DFT results

compound, symmetry, case, functional, remark, result
zincblende silicon carbide, -, "H_i, in its lowest form at each charge", hybrid DFT (HSE06), not checked against measurements, "relaxation volume at charge +1, Fermi level at the top of the valence band 1.8 Å^3; relaxation volume ΔV_rel of the +1 charge state, Fermi energy at the conduction band edge 1.4 Å^3; minimum dE_f/dε over defect orientations for biaxial tensile strain in the (001) plane, q = +1, EF at the VBM -48 meV/%; (dE_f/dε_∥)_max over orientations, (001) biaxial strain, tension positive, q = +1, EF = E_VBM -29 meV/%; lowest slope of formation energy vs. tensile strain among defect orientations, uniaxial stress along [110], charge +1, Fermi level at the valence band maximum -45 meV/%; max. dE_f/dε over orientations (uniaxial stress ∥ [110], tensile ε > 0, q = +1, EF = E_VBM) 3 meV/%"
α-quartz SiO2, P3221, "Mg on Si's site, in its lowest form at each charge", HSEsol, not checked against measurements, "relaxation volume at charge -1, Fermi level at the top of the valence band 13.2 Å^3; relaxation volume ΔV_rel of the -1 charge state, Fermi energy at the conduction band edge -3.4 Å^3"